Simulation summary

We ran r2SCAN meta-GGA on an In atom (bonded to 6 O; to 5 O without the defect; 3.70 Å from the defect) at an O vacancy holding one H (charge -1; as H on metal; the missing O was bonded to 1 In, 2 Ga and 1 Zn; nearest metals Ga at 1.8 Å, Ga at 2.1 Å, In at 2.3 Å, Zn at 2.4 Å and In at 3.7 Å) in InGaZnO4 with an amorphous structure (remark: not checked against measurements; a learned potential made the glass; metals trap two of the electrons, and in HSE06 such forms are almost never as stable as charge +1; without the cell's charged background, about 0.2 eV higher per unit of positive charge; with the core hole its sign may differ) and found that its initial-state contribution to the In 1s binding energy shift from the average over In atoms in the defect-free film is -0.48 eV and its ΔEB(In 1s, initial state) with respect to the same site in the defect-free cell is -0.33 eV.
We ran ωB97M-V//ωB97X-D3(BJ) on the gas-phase dissociative ionization e⁻ + Co(CO)(NO)(SMe2) → Co(CO)(NO) + Me2S⁺ + 2 e⁻ (remark: not checked against measurements; spin-contaminated) and found that its thermochemical onset at 0 K is 9.74 eV.
We ran PBE0-D3(BJ) on gaseous MoO2F2 (10 Pa in 100 Pa of N2) (remark: not checked against measurements) and found that its equilibrium monomer fraction at 100 °C (log10, fraction of formula units) is 0.0, its equilibrium monomer fraction at 200 °C (log10, fraction of formula units) is 0.0, its equilibrium monomer fraction at 300 °C (log10, fraction of formula units) is 0.0 and its equilibrium monomer fraction at 400 °C (log10, fraction of formula units) is 0.0.
We ran r2SCAN+rVV10 on the reaction [CHO2]* + Ru(tmm)(CO)3 → [CHO2]Ru(tmm)(CO)2* + CO (Ru(tmm)(CO)3 = tricarbonyl(trimethylenemethane)ruthenium) at a full inhibitor layer of HCOOH (bound by HCOOH + OH* → CHO2* + H2O; 1.4 per nm²) on methylated amorphous SiO2 (a model of SiOCH), with 2.8 Si-CH3 and 1.4 OH per nm² (1.45 nm² cell) (remark: not checked against measurements; an unconfirmed saddle; one patch of a glass that a learned potential made; the slab may have a lower form) and found that its transition-state energy referenced to the reactants at infinite separation is 1.45 eV and its barrier height measured from the adsorbed state is 1.97 eV.
When dissociative electron attachment to gas-phase SiHF2I yielding SiHFI⁻ + F is calculated with ωB97M-V//ωB97X-D3(BJ) (remark: not checked against measurements), the thermochemical onset at 0 K is 4.20 eV.
We ran RPBE//r2SCAN+rVV10 on the reaction H2O(g) → O(surface) + H2(g) on initially bare NiAl(110), after adsorbing 17.3 O per nm² (0.92 nm² cell) (remark: r2SCAN+rVV10 missed its lab check; a rebuilt layer, which a real surface needn't reach; r2SCAN+rVV10's magnetism here may be an artefact) and found that its mean reaction energy between zero coverage and this coverage is -1.14 eV.
We ran HSE06 hybrid DFT on Ge2Ir2La (space group #129) (DFT-r2SCAN optimised crystal structure) and found that its average carrier speed at the Fermi level is 5.66 ×10⁵ m/s.
When P42/nmc-phase ZrO2 with 6.25% Ge cation substitution and uncompensated vacancies on 1.56% of the O sites (no applied stress, one SQS realization with cell contents Zr30Ge2O63) is calculated with DFT (PBEsol) (remark: not checked against measurements), the minimum pseudocubic lattice parameter is 5.065 angstrom, the middle pseudocubic lattice parameter is 5.068 angstrom and the length of the longest pseudocubic cell edge is 5.176 angstrom.
We ran RPBE on rescaled r2SCAN geometries on B bound to a monovacancy in copper (space group #225) (remark: not checked against measurements) and found that its log₁₀ cv for 50% B trapping at 100 °C (cv in vacancies per host atom) is -10.3, its log₁₀ cv for 50% B trapping at 400 °C (cv in vacancies per host atom) is -6.7 and its log₁₀ cv for 50% B trapping at 800 °C (cv in vacancies per host atom) is -5.0.
When wurtzite Al0.75Sc0.25N with Si on 2.08% of the cation sites and C on 2.08% of the anion sites (stress-free, one quasi-random Al35Sc12SiCN47 cell, single domain) is calculated with r2SCAN+rVV10 (remark: not checked against measurements), the piezoelectric tensor component e33 is 2.32 C m⁻², the piezoelectric tensor component e31 is -0.74 C m⁻², the piezoelectric tensor component e15 is -0.26 C m⁻² and the effective piezoelectric stress coefficient e31,f of a clamped film is -1.96 C m⁻².
We ran rev-vdW-DF2 on HCO* dissociation to CO* + H* on Ni-terminated δ-Ni2Si(100) (cell axes ordered b < a < c) (remark: this method missed its lab check) and found that its reaction barrier measured from the adsorbed reactant is 0.89 eV.
We ran a collision-limit estimate on CCSD(T)//PBE0-D3(BJ) on the gas-phase reaction ZnMe(dmp) → ZnMe + dmp (dmp: 3-dimethylaminopropyl) (remark: not checked against measurements) and found that its log10 of the upper limit to the high-pressure-limit rate constant (s⁻¹) at 200 °C is -19.1, its log10 of the upper limit to the high-pressure-limit rate constant (s⁻¹) at 300 °C is -12.3 and its log10 of the upper limit to the high-pressure-limit rate constant (s⁻¹) at 400 °C is -7.5.
When Ba,Ta-codoped polar orthorhombic ZrO2 (Pca2₁) with 3.12% Ba and 6.25% Ta on the cation sites (no applied stress, one SQS realization with cell contents Zr29Ta2BaO64) is calculated with DFT (PBEsol), the direction-averaged clamped-strain static permittivity is 27.9, the εa at fixed strain (static, long axis) is 24.1, the static dielectric constant along b at fixed strain is 31.2 and the clamped static relative permittivity along the polar axis c is 28.3.
When a free-standing (110) film of 6 cation layers cut from tetragonal (P42/nmc) Hf0.5Zr0.5O2 (indexed on a 3.6 × 3.6 × 5.2 Å cell, Hf and Zr in alternate planes, with 2 × (O added as a peroxide) on each face per 26 Å² cell) is calculated with one-shot HSE06 on r2SCAN+rVV10 orbitals and geometries (remark: not checked against measurements), the ΔE_bulk of the parent phase relative to the m-phase (P21/c) is 125.9 meV per cation.
We ran r2SCAN+rVV10 on one Ga adatom on free-standing monolayer h-BN with a four-atom hole (one N and its three neighbours) whose 6 rim atoms are replaced by O (adsorbed state, 68-atom supercell of the sheet) and found that its HOMO energy referenced to vacuum at the atom-bearing face is -2.57 eV and its lowest unoccupied eigenvalue aligned to the electrostatic vacuum potential on the atom's side is -1.73 eV.
When the dissociation step c-CH(O)CHCHCHCH(ad) → c-C5H5(ad) + O(ad) on rhodium (211) is calculated with rev-vdW-DF2 (remark: this method missed its lab check), the reaction barrier measured from the adsorbed reactant is 0.53 eV.